Calculated properties

Within WC, O2 Si1 (space group P6$_{2}$22) (remark: doubtful: it includes the strain energy of another functional's geometry) is found to have a total energy with respect to the Cc structure of 10.41 meV/atom.